| Crystal | Space group | Case | Functional | Remark | Result |
|---|---|---|---|---|---|
| HfZrPt₂AlBi | No. 82 | - | GGA-PBEsol | - | hole mass (harmonic mean over directions) 0.622 m_e; energy of mixing from Zr2Pt2AlBi and Hf2Pt2AlBi in the I-42d structure -0.379 meV/atom |
| Sr₂Cu₂HfSe₅ | No. 12 | - | r2SCAN meta-GGA | doubtful: the gap is so narrow that the bands may be inverted | hole mass (harmonic mean over directions) 0.473 m_e |
| Mg2SbAs3 | Cmc21 | - | GGA-PBEsol | - | hole mass (harmonic mean over directions) 0.263 m_e; median energy of the optical transitions 2.906 eV |
| ordered Cs₁.₅Rb₀.₅CaH₄ | No. 38 | - | AK13 | - | hole mass (harmonic mean over directions) 2.579 m_e |
| ordered Ge₀.₅Sn₀.₅O₂ | No. 14 | - | r2SCAN meta-GGA | - | hole mass (harmonic mean over directions) 1.441 m_e |
| Pb₅S₂I₆ | No. 12 | two-dimensional structure, 3-layer | vdW-DF-cx | - | hole mass (harmonic mean over directions) 1.152 m_e |
| AgCd2AlS4 | I-42m | - | GGA-PBEsol | doubtful | hole mass (harmonic mean over directions) 0.635 m_e |
| MgPSe₃ | No. 148 | two-dimensional structure, 3-layer | r2SCAN+D3(BJ) | - | hole mass (harmonic mean over directions) 0.569 m_e |
| Y₃ScAl₄O₁₂ | No. 6 | - | rMS-RPBEl | - | hole mass (harmonic mean over directions) 1.097 m_e |
| CsCuTiSe₃ | No. 11 | - | r2SCAN meta-GGA | doubtful: the gap is so narrow that the bands may be inverted | hole mass (harmonic mean over directions) 0.664 m_e |
| Cs2InBr4Cl | I4mm | - | r2SCAN meta-GGA | doubtful | hole mass (harmonic mean over directions) 1.597 m_e |
| Cs₂RuO₂Cl₄ | No. 139 | - | r2SCAN meta-GGA | - | hole mass (harmonic mean over directions) 3.552 m_e |
| InGaAlAs3 | P3m1 | - | MGGAC | - | hole mass (harmonic mean over directions) 0.253 m_e |
| CsIBrF | I4/mmm | - | DFT-LDA | doubtful | hole mass (harmonic mean over directions) 1.525 m_e |
| Cu₃TaSSe₃ | No. 160 | - | r2SCAN meta-GGA | - | hole mass (harmonic mean over directions) 0.647 m_e; shear modulus (Hill average) 24.40 GPa; Young's modulus (Hill average) 60.45 GPa; elastic constant C11 71.77 GPa; elastic constant C12 21.27 GPa; elastic constant C13 24.55 GPa |
| Na₂BaSiSe₄ | No. 121 | - | r2SCAN+SOC | - | hole mass (harmonic mean over directions) 1.024 m_e |
| CoRhAs₂P₂ | No. 7 | - | r2SCAN meta-GGA | - | hole mass (harmonic mean over directions) 0.299 m_e; median energy of the optical transitions 2.961 eV; energy of mixing from RhAsP and CoAsP in the P21/c structure 22.60 meV/atom |
| AuI | C2/m | sheet, 1 layer | rVV10 | - | hole mass (harmonic mean over directions) 0.408 m_e |
| Ba₆Au₃Sb₂As | No. 71 | - | r2SCAN+D4 | doubtful | hole mass (harmonic mean over directions) 0.549 m_e |
| BiSbSe₃ | No. 31 | - | r2SCAN+D4 | - | hole mass (harmonic mean over directions) 0.814 m_e |
| ordered IrSbTe₀.₇₅S₀.₂₅ | No. 146 | - | GGA-PBEsol | - | hole mass (harmonic mean over directions) 0.298 m_e; energy of mixing from IrSbTe and IrSbS in the P213 structure 48.43 meV/atom |
| RbNbI₄Cl₂ | No. 2 | - | sX-LDA | - | hole mass (harmonic mean over directions) 0.514 m_e |
| CuSe₂Cl | No. 14 | - | r2SCAN+D3(BJ) | - | hole mass (harmonic mean over directions) 1.208 m_e |
| Cd3ZnSTe2Se | Pm | - | r2SCAN meta-GGA | - | hole mass (harmonic mean over directions) 0.199 m_e; shear modulus (Hill average) 16.76 GPa; Young's modulus (Hill average) 44.98 GPa; highest zone-centre vibration of the computed cell 250.1 cm⁻¹; energy of mixing from Cd3ZnSTe3 and Cd3ZnSSe3 in the Amm2 structure 19.37 meV/atom; Poisson's ratio (Hill average) 0.342 |